Computed values

Crystal	System	Theory	Remark	Quadrupolar coupling constant CQ for nitrogen-14 [MHz]	Spin density integrated over the atom's Voronoi cell [electrons]
beta-Si₃N₄	substitutional germanium impurity at the nitrogen site (GeN), charge +2, spin 1/2, on the N site with 3 Si at a mean 1.73 Å, about C1 symmetry, nucleus: N with 3 Si at 1.68 to 1.75 Å, 3.02 Å from the atom with the most spin	r2SCAN on HSE06 geometries	this charge is never the stable one	-1.60	0.097